First-principles data

With rSCAN, we obtain for Hf₂TiIr₉ [#164] (remark: doubtful: it includes the strain energy of another functional's geometry) an energy of mixing from TiIr3 and HfIr3 in the Pm-3m structure of 8.545 meV/atom.